{"formula": "CuGa4", "sg": "Cmmm", "xc": "r2SCAN meta-GGA", "single-crystal elastic constant C44 [GPa]": 1.4, "single-crystal elastic constant C55 [GPa]": 34.8, "single-crystal elastic constant C66 [GPa]": 22.5}
{"formula": "AgAu7In2Bi2", "sg": "C2/m, no. 12", "xc": "r2SCAN meta-GGA", "indium electric field gradient (V_zz) [×10²¹ V/m²]": -15.5, "In quadrupolar asymmetry parameter η_Q": 0.18, "absolute value of the nuclear quadrupole coupling constant of indium [MHz]": 290, "max. NQR freq. (In) [MHz]": 48.2, "bismuth electric field gradient (V_zz) [×10²¹ V/m²]": -19.9, "Bi quadrupolar asymmetry parameter η_Q": 0.36}
{"formula": "BaSb2O6", "sg": "P-31m, no. 162", "xc": "r2SCAN meta-GGA", "slope of E_g versus pressure [meV/GPa]": 49.6, "theoretical hydrostatic deformation potential of the gap (dE_g/dlnV) [eV]": -4.36, "theoretical dE_g^dir/d ln V [eV]": -3.79, "K [GPa]": 88.0}
{"formula": "As10Te3", "sg": "R-3m, no. 166", "xc": "r2SCAN+rVV10", "mean Bader effective charge Q_B of As [e]": 0.03, "mean Bader effective charge Q_B of Te [e]": -0.10}